First-principles data

transition-state theory on ωB97M-V//r²SCAN+rVV10 predicts that the reaction O-[C3H9Si]* + HfCl4 → O-HfCl3* + [C3H9Si]Cl at a full inhibitor layer of (dimethylamino)trimethylsilane (bound by SiMe3(NMe2) + H* → SiC3H9* + C2H7N; 3.1 per nm²), less one molecule per cell, on hydroxyl-covered (-111) face of monoclinic-phase HfO2 with 2.3 singly coordinated and 2.3 bridging OH species per nm² (1.31 nm² slab cell, gas phase at 10 Pa) (remark: not checked against measurements; the reference layer relaxed to a lower form; with estimated vibrations) has a log10[k(250 °C)/s⁻¹] for the adsorbed precursor state reacting of -2.0.